Computed values

crystal; space group; system; method; remark; result
clean Si(001)-(2×1); -; reaction As2(g) → As2* (adsorption of a growth species), 2.36 nm² surface cell; HSE06-D3(BJ)//r2SCAN+rVV10; not checked against measurements; ΔE_ads (negative when energetically favorable) -4.30 eV
Er-doped m-Hf0.5Zr0.5O2 (P21/c), 6.25 cat% Er, with 1.56% compensating O vacancies; -; zero stress, one Hf15Zr15Er2O63 special quasirandom structure (SQS); PBEsol; not checked against measurements; average high-frequency dielectric constant ε_∞ 5.03
one Hf atom on free-standing monolayer 1H-MoSe2 with a vacancy of one Mo and three of its Se neighbours (cut from the upper face); -; -; RPBE on r2SCAN+rVV10 geometries; the same calculation in r2SCAN+rVV10 missed its lab check; "adsorption energy at the most stable site, relative to the isolated atom (positive = bound) 7.40 eV; energy of the lowest-energy site referenced to the adatom on the pristine sheet -5.93 eV"
gas-phase dissociation TiCl(OEt)⁻ → Ti(OEt)⁻ + Cl; -; -; ωB97M-V//ωB97X-D3(BJ); not checked against measurements; fragmentation energy at 0 K 5.46 eV
monoclinic (P21/c) ZrO2 with Al on 6.25% of the cation sites and compensating vacancies on 1.56% of the O sites; -; stress-free, one quasi-random Zr30Al2O63 cell; r2SCAN+rVV10; -; "CN_eff(Al) 5.2; average bond distance of Al to its bonded neighbors 1.921 Å; CN_eff(Zr) 6.5; average bond distance of Zr to its bonded neighbors 2.132 Å; CN_eff(O) 3.3; average bond distance of O to its bonded neighbors 2.118 Å"
corundum (aluminum oxide); -; Mo-on-Al substitution (Mo_{Al}), global-minimum configuration found for each charge state; HSE06; not checked against measurements; "transition level ε(0/-) measured from the VBM 6.68 eV; pressure coefficient of the (0/-1) transition level relative to the valence band maximum 11 meV/GPa; pressure coefficient of E_C − ε(0/-1) 40 meV/GPa"
amorphous In-Ga-Zn oxide (In:Ga:Zn = 3:1:2); -; "O atom (neighbours Ga at 1.91 Å (which has 4 O), Zn at 2.05 Å (4 O), Zn at 2.09 Å (4 O), In at 2.22 Å (4 O); 3.13 Å from the defect) at an O vacancy (charge +1; the missing O was bonded to 2 In and 1 Ga; nearest metals Ga at 1.7 Å, In at 2.1 Å, In at 2.4 Å, Ga at 3.4 Å and Zn at 3.5 Å)"; LAK on r2SCAN geometries; "not checked against measurements; a learned potential made the glass; this form is never the stable one in HSE06"; "¹⁷O isotropic hfcc -48.2 MHz; ¹⁷O hyperfine principal value (smallest in magnitude) -40.4 MHz; ¹⁷O hyperfine principal value (intermediate in magnitude) -40.5 MHz; oxygen-17 principal hyperfine parameter A of largest magnitude -63.8 MHz"
the gas-phase dissociative electron attachment e⁻ + FeBr → Fe⁻ + Br; -; -; r2SCAN-D4//ωB97X-D3(BJ); "not checked against measurements; includes a large, rough spin-orbit shift; a ground state's spin is unsure"; thermodynamic threshold energy at 0 K 2.85 eV
Br loss from SbFBr2⁺ to give SbFBr⁺ in the gas phase; -; -; ωB97M-V//ωB97X-D3(BJ); not checked against measurements; fragmentation energy at 0 K 1.04 eV
Cu2HgSnTe4; I-42m; r2SCAN structure; r2SCAN + Boltzmann transport with a constant relaxation time; "this method missed its lab check on Hall coefficients for a constant mean free path; without dispersion, so weakly bound layers or chains may lie too far apart; its Fermi surface is small, so slight doping could change this greatly; it has a gap, or nearly one, in some functional, so may be no metal"; "initial slope dρ_H/dB of the ordinary Hall resistivity for B ∥ a at 295 K (negative if electron-like) -2050 ×10⁻¹⁰ m³/C; ordinary weak-field Hall coefficient at 295 K with the field along the c axis (negative for electron-like carriers) -2470 ×10⁻¹⁰ m³/C; orientationally averaged weak-field ordinary Hall coefficient at 295 K -2190 ×10⁻¹⁰ m³/C"
gas-phase reaction AlH2(CH3CH(CH3)O) → AlH2 + CH3CH(CH3)O; -; -; ωB97M-V//PBE0-D3(BJ); not checked against measurements; enthalpy of reaction at 298 K 491.2 kJ mol⁻¹
bare Co(0001); -; ordered monolayer of the phosphonic acid C4H11O3P (R-PO(OH)2 → RPO3* + H2, R = butyl), 3.81 molecules per nm², 1 per cell; optB88-vdW on rev-vdW-DF2 geometries; "not checked against measurements; noisy by about 0.05 eV"; WF of the uncoated surface 5.23 eV
Si0.5Ge0.5(100)-(2×1), with one H on each dimer atom; -; etch step H2O2(g) → H2O (near the surface, with no covalent bond to it) + O (on the site's own Si and its neighbour Ge), with the surface's Si-Ge (the named bond) parted (the first reaction of H2O2 near the Si-Ge dimer bond of (*Ge)(*GeH)(*Si)SiH), at a site where one Si atom starts bonded to H at 1.49, Si at 2.36, Ge at 2.40, Ge at 2.45 Å, 1.22 nm² cell; RPBE//r2SCAN+rVV10; "r2SCAN+rVV10 missed its lab check on barriers; another bond may react more easily; one random arrangement of the alloy"; "intrinsic activation energy (relative to the adsorbed reactant) 0.68 eV; transition-state energy relative to the separated reactants 0.78 eV; barrier height for the reverse reaction 4.73 eV; overall activation energy, taken as the largest climb from any state to a later one 0.78 eV"
Re_2 on graphene; -; unreacted on the surface; r2SCAN+rVV10; this method missed its lab check; energy of the heaped or upright form less the flat-lying form -0.46 eV
reactant complex of the gas-phase abstraction Ir(acac)(cod) + H → Ir(CH3C(O)CHC(CH2)O)(cod) + H2; -; "doublet; acac: acetylacetonate, cod: 1,5-cyclooctadiene"; PW6B95-D3(BJ)//ωB97X-D3(BJ); not checked against measurements; relative enthalpy ΔH at 298 K (isolated reactants taken as zero) -121.3 kJ mol⁻¹
vanadium–palladium neutral-atom pair in isolation; -; lowest electronic state found, relative to the separated-atom limit; scalar-relativistic r2SCAN; "not checked against measurements; r2SCAN's free V atom has a configuration that isn't the lowest in CCSD(T)"; "interatomic potential at 1.5 Å 7.180 eV; interatomic potential at 1.6 Å 3.299 eV; interatomic potential at 1.8 Å -0.632 eV; interatomic potential at 2 Å -2.146 eV"
InGaZnO4 (IGZO); P2/m; O vacancy (V_{O}), Ga and Zn ordered in rows, charge 0, on the O site with 2 Ga at 1.88 to 2.15 Å and 2 Zn at 1.97 Å, atom: O with 2 Ga at 1.86 to 1.92 Å and 2 Zn at 2.01 to 2.28 Å, 2.6 Å from the defect; r²SCAN; the vacancy's electrons may be shared out unevenly; "QTAIM atomic charge of O in the ground state -1.30 e; change in O Bader charge relative to the perfect crystal 0.00 e"
a-In–Ga–Zn–O with cation ratio In:Ga:Zn = 5:1:6; -; "O atom (bonded to 2 In and 1 Ga; 2.29 Å from the defect) at interstitial H (charge -1; as a hydroxyl; nearest metals In at 2.6 Å, In at 2.7 Å, In at 2.7 Å, Zn at 2.8 Å and Ga at 2.9 Å)"; r²SCAN; "such values missed their lab check; a learned potential made the glass; metals trap two of the electrons, and in HSE06 such forms are almost never as stable as charge +1; includes a lasting rearrangement of the glass; the sign means little, as η is near 1"; "C_Q(¹⁷O) -5.04 MHz; electric field gradient asymmetry parameter 0.98"
NbAs (niobium arsenide); I41md; free-standing [110] NW (diameter 0.43 nm), wire stoichiometry Nb2As2, 4 atoms in the 1D unit cell; r²SCAN; magnetic here, unlike the bulk, perhaps spuriously; Fermi-level DOS per atom 0.259 states/(eV atom)
interstitial F in non-crystalline In-Zn oxide of metal ratio In:Zn = 1:1; -; average over sites, Fermi energy at the conduction band bottom, with respect to ½F2; HISS; "a learned potential made the glass; not checked against measurements"; energy of formation for charge state -1 -3.45 eV
α-cristobalite SiO2(101) with 4.9 single silanols per nm²; -; "surface O atom (bonded to H and Si, and to Ga of the adsorbate; level with the adsorbate-free surface's top heavy atom) beside the adsorbed product of the step Ga-O-H* + HfCl4 → Ga-O-HfCl3* + HCl (earlier: GaMe3 binds at O-H and loses Me as CH4, then H2O replaces the grafted group's Me with OH, releasing CH4 (twice)), coverage 0.61 per nm²"; PBEsol ΔSCF on r2SCAN+rVV10 geometries; "its lab check passed, but had no case like this; the product may have lower forms"; "oxygen 1s ionisation energy referred to the adsorbate-free surface's vacuum level after calibration against a single measured line 539.81 eV; oxygen 1s core-electron binding energy shift (ΔCEBE) from the same level in the substrate 1.87 eV"
α-quartz GeO2; P3121; Na on Ge's site; DD-RSH-CAM; this charge state isn't settled; "r_min(Na–O), charge state q = +3 2.20 Å; off-center displacement of Na (charge state +3) 2.15 Å; r_min(Na–O), charge state q = +2 2.15 Å; off-center displacement of Na (charge state +2) 1.89 Å; r_min(Na–O), charge state q = -1 2.34 Å; off-center displacement of Na (charge state -1) 1.23 Å"
4H-silicon carbide; -; F-on-C substitution complexed with a Si vacancy (F_{C}–V_{Si}), 4H polytype, charge -2, spin 1/2, on the hexagonal site of Si and the quasi-cubic site of C, about C1 symmetry, nucleus: Si with 4 C at 1.83 to 1.91 Å, 1.83 Å from the atom with the most spin; DD-PBE0 on HSE06 geometries; -; spin-up minus spin-down electron count in the atom's Voronoi cell 0.007 electrons
O_i in amorphous Ga2O3; -; site that at defect charge 0 hosts a peroxo group, with two O–Ga bonds of 1.89 and 2.02 Å from one O and two of 1.88 and 2.05 Å from the other; HISS; "a learned potential made the glass; not checked against measurements, and a related check on crystals missed; a single hole may be bound too weakly; one site in one model"; "transition level ε(0/-) measured down from the CBM 1.62 eV; transition level ε(-/2-) measured down from the CBM 2.78 eV; transition level ε(0/-) measured from the VBM 2.86 eV; transition level ε(-/2-) measured from the VBM 1.71 eV"